| Crystal | Symmetry | Case | Functional | Remark | Result |
|---|---|---|---|---|---|
| gas-phase reaction Cu(dmap)2 + H2 → CuH(dmap) + Hdmap | - | dmap: 1-dimethylamino-2-propoxo | PBE0-D3(BJ) | - | magnitude of the transition state's imaginary frequency 1184 cm-1; H-H distance in the transition state (breaking bond) 1.012 Å; Cu-O distance in the transition state (breaking bond) 2.210 Å; O-H distance in the transition state (forming bond) 1.262 Å; Cu-H distance in the transition state (forming bond) 1.897 Å |
| missing O atom near the interface of amorphous HfO$_2$ with amorphous In$_2$O$_3$ | - | 1.6 Å into the amorphous In2O3 from interface 2, total charge 0, reaction: the O vacancy + H2 → 2 H on its cations | r2SCAN+rVV10 + transition-state theory with a kT/h prefactor | one path at one site in one model; may include a change elsewhere in the stack; not checked against measurements | log10 of the zero-point-corrected reverse rate per second (at 125 °C) 4.2; log10 of the zero-point-corrected reverse rate per second (at 400 °C) 8.0 |
| distorted cubic TaN(100), bare, with adsorbed Cl$_2$ | - | coverage 0.65 per nm², reacted: split into 2 × Cl (on Ta), 1 Cl-Cl bond opened | r2SCAN+rVV10 | the thin slab distorts; the surface is metastable, as it has a lower form | shortest bond from adsorbate Cl to surface Ta 2.35 Å |
| SiN adsorbed on the Al/Ni-terminated NiAl(110) surface | - | - | r2SCAN+rVV10//rev-vdW-DF2 | the same calculation in rev-vdW-DF2 missed its lab check | formation energy (against NH3(g), SiH4(g) and H2(g)) 0.17 eV |
| formation of [Co(SO$_4$)(H$_2$O)$_5$]⁺ and H$_2$O from [Co(H$_2$O)$_6$]³⁺ and SO$_4$²⁻ in aqueous solution | - | ligand, in any protonation state: sulfate | ωB97M-V/SMD//B3LYP-D4 with no outer waters | this method missed its lab check; the method's mean absolute error on like measurements is 8.1 log units | log10 of the binding constant at 25 °C 19.8; standard Gibbs energy of reaction at 25 °C -112.9 kJ/mol |
| amorphous InGaZnO4 | - | Zn atom (neighbours O at 1.89, 1.90 and 1.92 Å; nearest metal Zn at 2.89 Å; 2.37 Å from the defect) at interstitial H (charge 0; as H on metal; nearest metals Zn at 1.8 Å, Zn at 2.4 Å, Ga at 2.4 Å, In at 2.5 Å and In at 2.9 Å) | DFT (r2SCAN) | a learned potential made the glass; this form is never the stable one in HSE06 | net s spin on the atom (in its PAW sphere) -0.003 electrons; net p spin on the atom (in its PAW sphere) -0.003 electrons; net d spin on the atom (in its PAW sphere) 0.007 electrons |
| gas-phase silylation Ru(MeCp)2 + SiH4 → Ru(MeCp)(SiH3) + MeCpH | - | MeCpH: 1-methylcyclopentadiene | PBE0-D3(BJ)//ωB97X-D3(BJ) | not checked against measurements | transition-state enthalpy at 298 K (relative to the separated reactants, singlet path, step 1 of 2) 139.9 kJ/mol |
| gas-phase reaction TeH(NHtBu) → TeH(NH2) + Me2C=CH2 | - | - | r2SCAN-D4//PBE0-D3(BJ) | not checked against measurements | reaction enthalpy at 298 K 70.1 kJ/mol |
| monoclinic hafnium dioxide | - | Ba-on-Hf substitution (BaHf), total magnetic moment 0 μB for q = 0 and 1 μB for q = -1 | DD-r2SCAN | one charge is never the lowest (negative U); the host also self-traps holes; from an extrapolated curve; such barriers missed their lab check, and real ones can be far lower | classical capture barrier from the configuration-coordinate curves (hole capture at charge -1) 0.07 eV; Marcus capture barrier (hole capture at charge -1) 0.15 eV |
| monoclinic GaAl$_7$N$_8$ | Cm | Ge-on-Ga substitution (GeGa), ordered alloy | DFT (r2SCAN) | this charge state isn't settled | Bader charge of the Ge atom (defect charge +1) 2.07 e; Bader charge of the Ge atom (defect charge -1) 0.99 e |
| AlCl* on Al/Sc-terminated Al$_3$Sc(111) | - | lateral cell area: 1.16 nm² | r2SCAN+rVV10//rev-vdW-DF2 | not checked against measurements; lies above a mixture of thinner and denser layers in rev-vdW-DF2 | mean adsorption energy per adsorbate (negative if bound) (8.6 per nm²) -2.39 eV |
| 4H-SiC | P63mc | Si on C's site next to a vacancy of C, 4H polytype, charge 0, C1 symmetry, local vibrational mode: the highest of 2, in a phonon gap | HSE06 at r2SCAN's lattice | its lab check passed, but had no case like this | harmonic wavenumber 658 cm-1 |
| clean Si(001)-(2×1) with one top-layer As neighbour that is not bonded to the reaction site, at the nearest like site | - | reaction AsH3(g) → AsH2* + H* (dissociative adsorption) at the two atoms of one dimer (bare Si and bare Si), lateral cell area of 2.36 nm² | HSE06-D3(BJ)//r2SCAN+rVV10 | r2SCAN+rVV10 missed its lab check on barriers; a lower path may exist | transition-state energy (relative to the separated reactants) -0.51 eV; reverse barrier 2.14 eV |
| c-elemental silicon | - | Au-B pair (AuSi–BSi), net charge 0, Cs with pseudo-C3v symmetry | HSE06 at r2SCAN's lattice | the ground state's spin is unsure; another spin is lower in r2SCAN | mean distance from B to 3 Si neighbours (for the defect's B, 64-site cell, one k-point) 2.052 Å |
| monoclinic P21/c HfO$_2$ co-doped with Al (3.12%) and Nb (3.12%) on the cation sublattice | - | no applied stress, one SQS realization with cell contents Hf$_{30}$AlNbO$_{64}$ | DFT (r2SCAN) | not checked against measurements | mean optical permittivity 4.58 |
| gas-phase dissociative ionization e⁻ + SiCl3(StBu) → SiCl2(StBu) + Cl⁺ + 2 e⁻ | - | - | B2GP-PLYP-D3(BJ)//ωB97X-D3(BJ) | not checked against measurements | thermochemical threshold energy at 0 K 17.42 eV |